formula & symmetry & theory & bulk modulus B [GPa] \\
\hline
monoclinic Mg$_{34}$SiTe$_{36}$ & Pm, monoclinic & r²SCAN+rVV10 & 36 \\
Si34B2C35O & Pmm2 & r²SCAN & 224 \\
tetragonal Zr$_2$N$_2$Po & P4$_2$/nmc, tetragonal & r²SCAN & 112 \\
rhombohedral Na$_2$Ba$_2$HgPo$_2$Te & R$\bar{3}$m, rhombohedral & r²SCAN+rVV10 & 27 \\
orthorhombic LiHf$_2$ZrOs$_2$Ir$_3$Al$_2$Si & Imm2, orthorhombic & r²SCAN & 209 \\
triclinic LiAlSi$_3$O$_8$ & P$\bar{1}$, triclinic & r²SCAN & 72 \\
orthorhombic BaZn$_3$Al$_2$ & Pnma, orthorhombic & LDA & 62 \\
tetragonal TlTcO$_4$ & I4$_1$/a, tetragonal & r²SCAN+rVV10 & 30 \\